DFT results

crystal; space group; system; theory; remark; defect formation energy [eV]
CaHg2; P6/mmm, hexagonal; neutral Ca vacancy (V_Ca), supercell of 36 atoms, under mercury-rich conditions; DFT (PBEsol); -; 0.6
Al2In3NP4; Cm, monoclinic; neutral Li at an interstitial site (Li_i), relative to the pure elements, supercell of 30 atoms; r2SCAN+D3(BJ); doubtful: it includes the strain energy of another functional's geometry; -0.1
Cd2Hg3Zn2Te7; Cm; neutral Zn vacancy (site 1 of 2), 42-atom cell, from the pure elements; r2SCAN+D3(BJ)+SOC; doubtful: it includes the strain energy of another functional's geometry; 2.2
InGa3Al2P6; C222; neutral Ga-on-Al antisite, 24-atom cell, from the pure elements; DFT (PBEsol); -; 0.4
Al3As2Ga5N6; P3m1, trigonal; neutral As vacancy (V_As) (next to 4 Ga), relative to the pure elements, supercell of 48 atoms; DFT-LDA; doubtful: it includes the strain energy of another functional's geometry; -1.8
Al2CoHf; P4/mmm, tetragonal; neutral B at an interstitial site (B_i), relative to the pure elements, supercell of 32 atoms; DFT (PBEsol); -; 0.5
F4KMn; P2_1/c, monoclinic; neutral O at an interstitial site (O_i), relative to the pure elements, supercell of 24 atoms; r2SCAN meta-GGA; -; 2.6
CsGaSe2; C2/c, monoclinic; neutral Cs vacancy (V_Cs), relative to the pure elements, supercell of 32 atoms; DFT-LDA; doubtful: it includes the strain energy of another functional's geometry; 3.7
Al4Ga3P3Sb4; Cm, monoclinic; neutral Sb vacancy (V_Sb) (site 1 of 4), relative to the pure elements, supercell of 42 atoms; HSE06 hybrid DFT; doubtful: it includes the strain energy of another functional's geometry; 3.6
CuIn4Ir; Fmmm, orthorhombic; neutral Ir vacancy (V_Ir), relative to the pure elements, supercell of 24 atoms; r2SCAN+SOC; doubtful: it includes the strain energy of another functional's geometry; 1.0
La4O7Rh; C2/m, monoclinic; neutral La interstitial (La_i), relative to the pure elements, supercell of 36 atoms; HSE06 hybrid DFT; doubtful: it includes the strain energy of another functional's geometry; -2.9
AlBi2LaO6; R3, rhombohedral; neutral O vacancy (V_O) (3-fold site), relative to the pure elements, supercell of 30 atoms; r2SCAN meta-GGA; -; 3.6